Computed values

DFT-PBEsol run on NaMgBO3 in C2/c, -0.5% uniaxial strain along [100] finished: energy relative to the unstrained cell = 0.158 meV/atom, uniaxial stress, positive in tension = -1.011 GPa